DFT results

compound	space group	system	expt.	functional	remark	calculated band gap E_g [eV]
AsO₈Sc₂V	I4̄	under uniaxial strain of -1% in the [001] direction	-	r2SCAN meta-GGA	-	2.87
SrCF	C2/m	-	-	DFT-LDA	-	3.42
Te₃Y₈	C2/m	biaxial ε_∥ = +2%, (100) plane	-	BEEF-vdW	-	0.00
Cd₆S₅Te	R3	P = 3 GPa	-	HSE06 hybrid DFT	-	2.03
Pb₂SSe₃Sn₂	P3m1	-	-	PBE0	-	2.06
C₆H₄F₈N₂O₆	P1̄	+1.6% biaxial strain in (100), no Poisson relaxation	-	HSE06+D3	-	6.37
Ag₄F₃H	Pm3̄m	-	-	MN12-L	-	0.89
carbon dioxide	P4₂/mnm	P = 0.5 GPa	-	sX-LDA	-	7.92
CoIn₁₂Ni	I4/mmm	biaxial ε_∥ = +1.5%, (110) plane	-	MGGAC	-	0.00
Ag₂AlF₆Na	Fm3̄m	-	-	DFT-LDA	-	1.97
L12 InPt₃	Pm3̄m	-	band gap 0 eV (Cu3Au type, a metal, no gap)	HSE06 hybrid DFT	-	0.00
N₈Si₃Sn₃	C2	under uniaxial strain of +1.5% in the [001] direction	-	DFT (PBEsol)	-	1.27
Al₆FeGa₂	P6̄2m	-	-	HSE06 hybrid DFT	-	0.00
RaSb2O6	P-31m	+1.5% biaxial strain in the (0001) plane	-	DFT (PBEsol)	-	2.56
Al₂GeMgO₆	P3̄m1	biaxial ε_∥ = -1.6%, (0001) plane	-	r²SCAN+D3(BJ)	-	0.81
germanium(IV) oxide	Ama2	-	GeO2 (rutile, P42/mnm): optical gap 5.35 eV (direct-allowed transition)	DD-RSH-CAM	-	8.44
FeMn₅Ni₈Pt₂	P1̄	-3% biaxial strain in (001), no Poisson relaxation	-	HSEsol	-	0.00
carbon ditelluride	P4₂/mnm	P = 4 GPa	-	v2-sregTM	-	0.00
N₂NbTa	Imm2	biaxial ε_∥ = -3%, (001) plane	-	HSE06@PBE	doubtful: the step to a band edge, which was taken from another method's bands, may not hold here	0.74
CdNa₂S₃SeSi	Cm	-	-	MN15-L	-	3.01
InLa₄Mg₃Zn₄	Pm	lattice parameters set to La₄Zn₄Al₃In values	-	HSE06 hybrid DFT	-	0.00
Lu3O	P63/mcm	-	-	HSE06 hybrid DFT	-	0.00
C₂₀H₁₇ClN₂O₄	P1	-	-	HSE06+D3(BJ)	-	4.08
Ba3SrTa2O9	P63/m	+2.4% biaxial strain in the (0001) plane	-	HSE06 hybrid DFT	-	5.52
BaTa2As2O11	R-3m	+4.5% shear strain between [1-100] and [11-20]	-	HSE06 hybrid DFT	-	4.25
Fe3Pt2Pd	P4/mmm	spins up-up-down	-	r2SCAN meta-GGA	-	0.00
As2Sb2Se3Te3	Pm	-	-	SG4	-	0.00
Br₄LiY	P2/m	uniaxially strained by +2% along [010], zero transverse strain	-	TASK	-	4.70
C₈H₈N₄O₂	P2₁/c	P = 0.5 GPa	-	r²SCAN+D3(BJ)	-	4.60
Ba₄Bi₅Sn₂	P2/m	-	-	r²SCAN+SOC	-	0.00
Al₅Ga₃N₈	P1	P1 ordering, 50% unlike pairs	-	r2SCAN meta-GGA	-	3.87
CoRbS₂	R3̄m	-	-	HSE06 hybrid DFT	-	2.11